DFT results

- cubic Laves phase Rh₂Ho: r2SCAN modulus of rigidity 68 GPa, Young modulus 180 GPa
- Pb₂PoS (space group R3̄m): HSE06 with spin-orbit coupling calculated VBM–CBM gap 0.00 eV
- MoBiSbSe₅ (space group P1): r2SCAN+rVV10 average volume per atom 26.1 Å^3/atom
- Fe₂AgNaS₄ (space group Pc): r2SCAN magnetization M 0.00 Bohr magnetons per atom